First-principles data

compound	symmetry	system	functional	remark	result
zinc-blende CdTe	F-43m	F on Te's site	r2SCAN+rVV10 with HSE06 band edges	spin-orbit coupling matters here, and is left out; this method missed its lab check	transition level above valence band (+1/-1) 1.17 eV; transition level below conduction band (+1/-1) 0.40 eV
2H-MoTe2	-	Zn_Mo	r2SCAN+rVV10 with HSE06 band edges	a charge may not be stable	transition level above valence band (+2/+1) 0.10 eV; transition level below conduction band (+2/+1) 1.09 eV; transition level above valence band (-1/-2) 0.90 eV; transition level below conduction band (-1/-2) 0.29 eV
zircon-type HfSiO4	-	Rh_Si	HSE	less sure for a partly filled d or f shell; an unsure finite-size correction; the host's gap may be too narrow	transition level above valence band (-4/-5) 6.32 eV; transition level below conduction band (-4/-5) 0.93 eV
GaSb	-	vanadium substitutional on Ga	DD-RSH-CAM	an unsure finite-size correction; spin-orbit coupling matters here, and is left out; less sure for a partly filled d or f shell; this method missed its lab check	transition level above valence band (0/-1) 0.47 eV; transition level below conduction band (0/-1) 0.55 eV